Calculated properties

With r²SCAN+rVV10, we obtain for a freestanding Hf₀.₅Zr₀.₅O₂ membrane with (100) faces and 6 cation layers, derived from the monoclinic P21/c polymorph (alternating Hf and Zr planes, 2 O per surface per 27 Å² cell replaced by 2 F each) (remark: the same calculation in HSE06 missed its lab check; the k-mesh can miss a band edge) an ionisation energy from the bulk band edge (mean of both faces) of 7.64 eV. Calculations on a free-standing (100) slab of nonpolar orthorhombic (Pbcn) HfO₂ with 4 cation layers (pristine surface, indexed using lattice parameters 4.9, 5.7 and 5.2 Å) with one-shot HSE06 on r²SCAN+rVV10 orbitals and geometries (remark: not checked against measurements; the k-mesh can miss a band edge) yield an IP (average of both sides) of 8.45 eV, a mean electron affinity of the two faces of 2.90 eV and a calculated Eg (counting any surface states) of 5.5 eV. With one-shot HSE06 on r²SCAN+rVV10 orbitals and geometries, we obtain for a freestanding ZrO₂ membrane with (010) faces and 6 cation layers, derived from the monoclinic P21/c polymorph (2 HF adsorbed on each surface per 27 Å² cell) (remark: this method missed its lab check; sensitive to the arrangement of H; the k-mesh can miss a band edge) an ionisation energy from the bulk band edge (mean of both faces) of 8.34 eV. With r²SCAN+rVV10, we obtain for I41/amd TiO₂ (anatase) as a freestanding (100) slab 8 cation layers thick (4 adsorbed HF per face in a 2×1 cell (72 Å²)) (remark: the same calculation in HSE06 missed its lab check; sensitive to the arrangement of H; the k-mesh can miss a band edge) an ionisation energy from the bulk band edge (mean of both faces) of 8.03 eV.